We ran r2SCAN meta-GGA on an O atom (bonded to 1 In, 1 Ga and 1 Zn; 3.14 Å from the defect) at interstitial H (charge +1; as a hydroxyl; nearest metals Ga at 2.3 Å, In at 2.7 Å, In at 2.8 Å, Ga at 2.8 Å and In at 3.0 Å) in amorphous-phase InGaZnO4 (remark: not checked against measurements; a learned potential made the glass; without the cell's charged background, about 0.2 eV higher per unit of positive charge; with the core hole its sign may differ) and found that its initial-state O 1s core-level binding energy shift relative to the O average in the defect-free film is -0.11 eV and its initial-state O 1s core-level binding energy shift relative to the same atom in the defect-free structure is 0.08 eV.